Simulation summary

Bi2O2BrI in P4mm, sheet, 2 layers by r2SCAN meta-GGA (remark: doubtful) => electron affinity χ 5.03 eV
SrCu2SiS4 in I-42m, (100) surface, 6.1 Å film by HSE03 => electron affinity χ 3.26 eV
tetragonal KMoPO₅Cl(100) surface in P4/nmm, no. 129, 9.7 Å thin film by r2SCAN meta-GGA => electron affinity χ 4.43 eV
monoclinic Sr₂Mn₂SnO₈(110) surface in C2/m, no. 12, 15.5 Å thin film by HISS => electron affinity χ 3.01 eV
BaAu2SnS4 in I222, (010) surface, 3.8 Å film by GGA-PBEsol => electron affinity χ 3.87 eV
Pb3SeTe2 in Pmmn, (010) surface, 9.5 Å film by SG4 => electron affinity χ 3.68 eV
cubic YTiF₆(001) surface in Fm3̄m, no. 225, 4.1 Å thin film by r2SCAN meta-GGA => electron affinity χ 3.25 eV
hexagonal NaIBr₂(112̄0) surface in P6₃/mmc, no. 194, 6.9 Å thin film by DFT-LDA => electron affinity χ 4.64 eV
TlI3 in Pnma, (010) surface, 12.4 Å film by HSE06 hybrid DFT => electron affinity χ 4.04 eV
rhombohedral TlAsF₆(112̄0) surface in R3̄, no. 148, 7.6 Å thin film by GGA-PBEsol => electron affinity χ 4.45 eV
tetragonal InP(100) surface in P4₂/mnm, no. 136, 17.9 Å thin film by r2SCAN+D3(BJ)-ATM => electron affinity χ 4.06 eV [expt.: InP (F-43m): electron affinity 4.3 eV ((100) face, cleaned and annealed surface, UV photoemission)]
Li2NiO3 in C2/m, (010) surface, 8.4 Å film by HSE06 hybrid DFT (remark: doubtful: differences from other cells or methods may come from unequal k-meshes, smearings or other settings) => electron affinity χ 5.31 eV